r2SCAN+rVV10 run on LaInTe₂ (#166) finished: atomic volume = 36.5 A^3/atom
r²SCAN run on ScTi₃C₄ (#166) finished: atomic volume = 10.7 A^3/atom
r²SCAN run on CaAg₆P (#63) finished: atomic volume = 18.5 A^3/atom
r2SCAN+rVV10 run on Li₃Ba₂BiTe₃ (#25) finished: atomic volume = 29.5 A^3/atom